First-principles data

Calculations on MnMgAsO6 (#163) (600 K) with r²SCAN+U yield a median free path (heat carriers) of 9.4 nm, a median speed (heat carriers) of 3.7 km/s and a median lifetime (heat carriers) of 2.4 ps.